Simulation summary

Task: estimate the N12 result for monoclinic Co6CuAu (space group P2/m).
Answer: net moment 1.17 μB per atom

Task: estimate the PBEsol result for tetragonal Cd3HgS3Se (space group P4/mmm) (remark: doubtful: two programs disagree under PBEsol).
Answer: extinction coefficient at 589 nm 0.401

Q: What does HSE06 give for orthorhombic Au3Sn (space group Pmmn)?
A: The energy of formation is -0.04 eV per atom.

Task: estimate the r2SCAN result for α-Ta2C (space group P-3m1).
Answer: elastic Debye temperature 435.6 K

Task: estimate the r2SCAN result for Pt5NiPdSi2 (space group I-4m2) (+0.5% biaxial strain in the (001) plane).
Answer: strain normal to the (001) plane -0.724 %

Q: What does PBEsol give for orthorhombic Au3AsO6 (space group Cmmm)?
A: The density of states within about 0.2 eV of the Fermi level is 0.474 states/eV per atom.

Task: estimate the PBEsol result for Mn3Pd4In (space group I4/mmm) (remark: not the ground state).
Answer: volume 15.0 Å³ per atom

Q: What does HSEsol give for monoclinic Ag3CrH6 (space group C2/m)?
A: The hole mass (harmonic mean over directions) is 0.311 m_e and the largest spin moment on one atom is 3.013 μB.